Calculated properties

niobium nickel boride Nb2NiB2 (Cmmm) by r²SCAN => mean Bader charge on niobium atoms 1.28 e, mean Bader charge on nickel atoms -0.67 e, mean Bader charge on boron atoms -0.94 e
Sc2SeSi (R-3m) by r²SCAN => mean Bader charge on scandium atoms 1.61 e, mean Bader charge on silicon atoms -1.84 e, mean Bader charge on selenium atoms -1.39 e
thallium cobalt bromide Tl3Co2Br8 (P-1) by r2SCAN+U+rVV10 => mean Bader charge on thallium atoms 0.76 e, mean Bader charge on cobalt atoms 1.08 e, mean Bader charge on bromine atoms -0.56 e
InTe2O5F (C2221) by r²SCAN => mean Bader charge on indium atoms 2.10 e, mean Bader charge on tellurium atoms 2.45 e, mean Bader charge on oxygen atoms -1.24 e, mean Bader charge on fluorine atoms -0.79 e
C7H3NF2 (P-1) by r2SCAN+rVV10 => mean Bader charge on carbon atoms 0.32 e, mean Bader charge on hydrogen atoms 0.12 e, mean Bader charge on nitrogen atoms -1.25 e, mean Bader charge on fluorine atoms -0.69 e
La3Ag3Zn (C2/m) by r²SCAN => mean Bader charge on lanthanum atoms 1.29 e, mean Bader charge on silver atoms -1.14 e, mean Bader charge on zinc atoms -0.44 e
strontium scandium oxide SrSc2O4 (Fd-3m) by r²SCAN => mean Bader charge on strontium atoms 1.57 e, mean Bader charge on scandium atoms 2.09 e, mean Bader charge on oxygen atoms -1.44 e
Ra2MnTaO6 (I4/mmm) by r2SCAN+U => mean Bader charge on radium atoms 1.62 e, mean Bader charge on manganese atoms 1.82 e, mean Bader charge on tantalum atoms 2.94 e, mean Bader charge on oxygen atoms -1.34 e
VW2 intermetallic (Fmmm) by r²SCAN => mean Bader charge on vanadium atoms 0.66 e, mean Bader charge on tungsten atoms -0.33 e
TiVZn intermetallic (P21/m) by r²SCAN => mean Bader charge on titanium atoms 0.95 e, mean Bader charge on vanadium atoms -0.17 e, mean Bader charge on zinc atoms -0.77 e
Ti3VGe2C2 (P3m1) by r²SCAN => mean Bader charge on titanium atoms 1.53 e, mean Bader charge on vanadium atoms 1.29 e, mean Bader charge on germanium atoms -0.97 e, mean Bader charge on carbon atoms -1.97 e
strontium aluminum silicide Sr2Al3Si (Pmm2) by r²SCAN => mean Bader charge on strontium atoms 1.36 e, mean Bader charge on aluminum atoms -0.11 e, mean Bader charge on silicon atoms -2.38 e
Y2VGa6 (P-3m1) by r²SCAN => mean Bader charge on yttrium atoms 1.59 e, mean Bader charge on vanadium atoms 0.64 e, mean Bader charge on gallium atoms -0.64 e
LaAu7Zn5 (Imm2) by r²SCAN => mean Bader charge on lanthanum atoms 1.71 e, mean Bader charge on gold atoms -0.56 e, mean Bader charge on zinc atoms 0.44 e
strontium rhodium phosphide SrRhP (P213) by r²SCAN => mean Bader charge on strontium atoms 1.38 e, mean Bader charge on rhodium atoms -0.70 e, mean Bader charge on phosphorus atoms -0.69 e
Y4Co4Ga intermetallic (C2/m) by r²SCAN => mean Bader charge on yttrium atoms 1.47 e, mean Bader charge on cobalt atoms -1.29 e, mean Bader charge on gallium atoms -0.74 e